TaReSi4 [C2/m], (100) surface, 15.8 Å film by DFT (PBE) → average nearest-neighbor distance 2.548 Å, film thickness (nucleus to nucleus) 14.82 Å, shortest interatomic distance d_min 2.407 Å
(100) HfTiN surface [Pmn21], 4.7 Å thick layer by DFT (PBE) → average nearest-neighbor distance 2.026 Å, film thickness (nucleus to nucleus) 3.090 Å, shortest interatomic distance d_min 1.934 Å
(11-20) In3PAs2 surface [P3m1], 8.6 Å thick layer by DFT (PBE) → average nearest-neighbor distance 2.609 Å, film thickness (nucleus to nucleus) 7.155 Å, shortest interatomic distance d_min 2.547 Å
(110) MnZnPd2 surface [Pmmm], 4.5 Å thick layer by DFT (PBE) → average nearest-neighbor distance 2.620 Å, film thickness (nucleus to nucleus) 2.482 Å, shortest interatomic distance d_min 2.612 Å